Crystal & Symmetry & System & Functional & Drude plasma energy ħω_p [eV] \\
\hline
trigonal Sn$_8$Ir$_4$Mo$_3$ & No. 164 & - & r2SCAN, from the optical spectrum & 3.49 \\
trigonal AlAcI & No. 164 & - & r2SCAN, from the optical spectrum & 2.31 \\
tetragonal Bi$_2$Zn$_2$K & No. 139 & - & r2SCAN+rVV10, from the optical spectrum & 4.41 \\
cubic Laves phase Zn$_2$Mg & - & - & r2SCAN, from the optical spectrum & 6.33 \\
hexagonal InMgY & No. 189 & - & r2SCAN, from the optical spectrum & 1.69 \\
cubic Sn$_3$Ba & No. 221 & - & r2SCAN, from the optical spectrum & 4.42 \\
CaPdBN & P4/nmm & - & r2SCAN, from the optical spectrum & 1.61 \\
BaRuP & P4/nmm & - & r2SCAN, from the optical spectrum & 2.45 \\
hexagonal SnPd$_2$Po & No. 187 & - & r2SCAN, from the optical spectrum & 5.54 \\
monoclinic Mg$_2$LuS$_3$ & No. 12 & - & r2SCAN, from the optical spectrum & 3.48 \\
trigonal Mg$_7$Sr$_2$P & No. 147 & wavelength: 850, thickness: 10 & r2SCAN, from the optical spectrum & 3.91 \\
orthorhombic In$_2$IrBa & No. 63 & - & r2SCAN+rVV10, from the optical spectrum & 3.67 \\